Density, by material and method

### TiS3 (P21/m)
| source | value | notes |
|---|---|---|
| HSE06 | 2.99 g/cm³ | calculated |
| r²SCAN | 3.1 g/cm³ | calculated |
| PBE | 2.87 g/cm³ | calculated |
| lab | 3.22 g/cm³ | pycnometry |

### RuSbS (P21/c)
| source | value | notes |
|---|---|---|
| PBEsol | 7.815 g/cm³ | calculated |
| r²SCAN | 7.63 g/cm³ | calculated |
| HSE06 | 7.8 g/cm³ | calculated |
| lab | 7.76 g/cm³ | arsenopyrite type, 298 K, X-ray density |

### FeTa2O6 (Pbcn)
| source | value | notes |
|---|---|---|
| r2SCAN+U | 8.16 g/cm³ | calculated |
| lab | 8.2 g/cm³ | ferrotantalite, orthorhombic, specific gravity of mineral |
| lab | 7.95 g/cm³ | ferrotantalite, mineral |

### β-Ag2MoO4
| source | value | notes |
|---|---|---|
| HSE06 | 6.03 g/cm³ | calculated |
| r2SCAN+rVV10 | 6.32 g/cm³ | calculated |
| r²SCAN | 6.21 g/cm³ | calculated |
| lab | 6.18 g/cm³ | cubic, 298 K |
| lab | 6.179 g/cm³ | spinel (H1_1) |

### Sr4OI6 (P63mc)
| source | value | notes |
|---|---|---|
| r2SCAN+rVV10 | 4.9 g/cm³ | calculated |
| lab | 4.79 g/cm³ | hexagonal, directly measured density |
| lab | 4.94 g/cm³ | hexagonal, X-ray density |

### X2-Lu2SiO5
| source | value | notes |
|---|---|---|
| HSE06 | 7.33 g/cm³ | calculated |
| r²SCAN | 7.42 g/cm³ | calculated |
| r2SCAN+rVV10 | 7.53 g/cm³ | calculated |
| lab | 7.4 g/cm³ | - |
| lab | 7.35 g/cm³ | single crystal |

### hexagonal VB2
| source | value | notes |
|---|---|---|
| PBE | 5.117 g/cm³ | calculated |
| PBEsol | 5.24 g/cm³ | calculated |
| r²SCAN | 5.18 g/cm³ | calculated |
| lab | 5.1 g/cm³ | AlB2 type, X-ray density |

### 1T-ZrSe2 (P-3m1)
| source | value | notes |
|---|---|---|
| r²SCAN | 5.13 g/cm³ | calculated |
| r2SCAN+D4 | 5.29 g/cm³ | calculated |
| rev-vdW-DF2 | 5.48 g/cm³ | calculated |
| lab | 5.47 g/cm³ | - |
| lab | 5.48 g/cm³ | hexagonal |

### AgCN (R3m)
| source | value | notes |
|---|---|---|
| r2SCAN+rVV10 | 4.43 g/cm³ | calculated |
| r2SCAN+D3(BJ) | 4.394 g/cm³ | calculated |
| r²SCAN | 4.07 g/cm³ | calculated |
| lab | 3.95 g/cm³ | given as specific gravity |
| lab | 3.9 g/cm³ | - |
| lab | 3.94 g/cm³ | 298 K |

### Sb2OS2 (P-1)
| source | value | notes |
|---|---|---|
| HSE06+D3 | 5.2 g/cm³ | calculated |
| lab | 4.68 g/cm³ | kermesite, specific gravity |

### SmF3 (P-3c1)
| source | value | notes |
|---|---|---|
| r²SCAN | 7.04 g/cm³ | calculated |
| lab | 6.93 g/cm³ | LaF3 type |

### Ba3Sr4(BO3)3F5 (P63mc)
| source | value | notes |
|---|---|---|
| r²SCAN | 4.88 g/cm³ | calculated |
| lab | 4.814 g/cm³ | calculated from X-ray cell, X-ray diffraction |

### Ca5In2Sb6 (Pbam)
| source | value | notes |
|---|---|---|
| HSE06+D3 | 5.18 g/cm³ | calculated |
| r2SCAN+rVV10 | 4.91 g/cm³ | calculated |
| r²SCAN | 4.81 g/cm³ | calculated |
| lab | 4.9 g/cm³ | theoretical density from unit cell |
| lab | 4.87 g/cm³ | orthorhombic, X-ray density |

### KSb4F13 (I-4)
| source | value | notes |
|---|---|---|
| r²SCAN | 4.42 g/cm³ | calculated |
| lab | 4.32 g/cm³ | measured density |

### kolbeckite (ScPO4·2H2O)
| source | value | notes |
|---|---|---|
| r2SCAN+rVV10 | 2.39 g/cm³ | calculated |
| r²SCAN | 2.35 g/cm³ | calculated |
| lab | 2.35 g/cm³ | kolbeckite, measured specific gravity |
| lab | 2.344 g/cm³ | kolbeckite, calculated from X-ray cell |
| lab | 2.36 g/cm³ | kolbeckite |

### ZnPdF6 (R-3)
| source | value | notes |
|---|---|---|
| PBEsol | 4.878 g/cm³ | calculated |
| r²SCAN | 4.91 g/cm³ | calculated |
| HSE06 | 4.65 g/cm³ | calculated |
| lab | 4.9 g/cm³ | LiSbF6 type, X-ray |